Simulation summary

PET-MAD-S 1.6 (machine-learned potential) predicts that Ga$_2$In$_2$As$_3$F$_3$ (R3, rhombohedral) has a lowest Γ-point phonon frequency excluding acoustic modes (imaginary reported as negative) of 21.06 1/cm. DFT (PBEsol) predicts that BAlNP (R3m, rhombohedral) (under biaxial strain of +1% in the (0001) plane) has a lowest Γ-point phonon frequency excluding acoustic modes (imaginary reported as negative) of 194.4 1/cm and an average ε$_∞$ of 7.307.